{"formula": "(11-20)-oriented hexagonal Nb2Co3Ga surface", "sg": "P6_3/mmc", "xc": "r²SCAN", "surface energy [J/m²]": 2.5}
{"formula": "(210)-oriented tetragonal CdZnS2 surface", "sg": "P-4m2", "xc": "r²SCAN", "surface energy [J/m²]": 0.7}
{"formula": "(111)-oriented orthorhombic W2AlB2 surface", "sg": "Cmmm", "xc": "r²SCAN", "surface energy [J/m²]": 2.5}
{"formula": "HfW", "sg": "Pm-3m", "case": "(111) surface", "xc": "r²SCAN", "surface energy [J/m²]": 2.4}